Calculated properties

crystal; system; functional; remark; result
freestanding (100)-oriented monoclinic Hf0.5Zr0.5O2 (P21/c) thin film with a thickness of 6 cation layers; Hf and Zr on alternating planes, each surface covered with 1 NH3 per 27 Å² cell; one-shot HSE06 on r2SCAN+rVV10 orbitals and geometries; "not checked against measurements; sensitive to the arrangement of H; the k-mesh can miss a band edge"; Eea relative to the bulk conduction-band edge (mean of both sides) 1.11 eV
slab model of the orthorhombic Pca21 ZrO2 (010) surface (free-standing, 4 cation layers); polar axis along c, 2 O per surface replaced by 2 F each, per 27 Å² cell; r2SCAN+rVV10; "not checked against measurements; it may have no barrier to the lower form; only metastable; the k-mesh can miss a band edge"; "electron affinity from the bulk band edge for the surface with the higher vacuum level 5.36 eV; χ (bulk CBM, lower-E_vac side) 3.60 eV"
a free-standing (101) film of 5 cation layers cut from tetragonal (P42/nmc) HfO2; indexed on a 3.6 × 3.6 × 5.2 Å cell, with 5 H2O taken up on each face per 45 Å² cell; one-shot HSE06 on r2SCAN+rVV10 orbitals and geometries; "not checked against measurements; it may have no barrier to the lower form; some molecules are loosely bound and turn easily; sensitive to the arrangement of H; only metastable; the k-mesh can miss a band edge"; Eea relative to the bulk conduction-band edge (mean of both sides) 1.45 eV
a free-standing (100) film of 3 cation layers cut from rutile (P42/mnm) TiO2; bare; r2SCAN+rVV10; "not checked against measurements; the k-mesh can miss a band edge"; Eea relative to the bulk conduction-band edge (mean of both sides) 5.59 eV
a free-standing (100) film of 3 cation layers cut from rutile (P42/mnm) SnO2; bare; one-shot HSE06 on r2SCAN+rVV10 orbitals and geometries; "not checked against measurements; a one-shot gap may be too wide; the k-mesh can miss a band edge"; "EA (average of both surfaces) 5.94 eV; theoretical electronic band gap (counting any surface states) 3.08 eV"